crystal	space group	functional	remark	heat of formation [eV atom⁻¹]
TiTa2Ru	I4/mmm	r2SCAN+SOC	-	-0.37
CaLa2SnO	P4/mmm	optB88-vdW	doubtful: it includes the strain energy of another functional's geometry	-1.61
Pb2Zn3S2Se3	R3m	LDA	-	-0.45
Ag2GaBTe2Se2	C2	PBEsol+D3	-	-0.10
Ge4SnSSe4	R3m	r2SCAN	doubtful: it relaxed to a cell whose proportions differ from the given one's by over 8%	-0.22
AgCu2Al2	P3m1	PBEsol	-	-0.14
BaRh2Zn3	P6/mmm	PBEsol	-	-0.33
ScVO3	R3c	r2SCAN+D3(BJ)-ATM	-	-3.25
Mg3HgO4	C2/m	optB88-vdW	-	-2.29
NaAgCdSnO4	I-4	SevenNet-l3i5 (machine-learned potential)	-	-1.12
Zr3TiV2C6	P3m1	PET-OMAD-S (machine-learned potential)	-	-0.73
LaTi2AlC	P4/mmm	SCAN+rVV10	-	-0.18
LaSi3	Pmmn	HSE06	-	-0.26
Mg2Cd2S3Se	P3m1	PBEsol	-	-1.00
NaAlSnSe4	I-4	SCAN	-	-0.83
Ga5P4As	Imm2	PBEsol+D3(BJ)	doubtful: it includes the strain energy of another functional's geometry	-0.34
HfTaZn	Fmmm	MACE-MPA-0 (machine-learned potential)	-	-0.01
La2PtZnSi2	P-6m2	PET-OMAD-S (machine-learned potential)	-	-0.91
TiRu6Rh	Fm-3m	PBEsol+SOC	doubtful: it includes the strain energy of another functional's geometry	-0.08
ZnB2O4	C2/c	SCAN	doubtful: it includes the strain energy of another functional's geometry	-2.35
Na4AuI2Cl	P2/m	MACE-MPA-0+D3(BJ) (machine-learned potential)	-	-1.26
Ti2MoAu	P4/mmm	PET-OMAD-S (machine-learned potential)	-	-0.39
CaZnIn	C2/m	PET-MAD-S 1.6 (machine-learned potential)	-	-0.47
LiHfRhPb	F-43m	PET-MAD-S 1.6 (machine-learned potential)	-	-0.46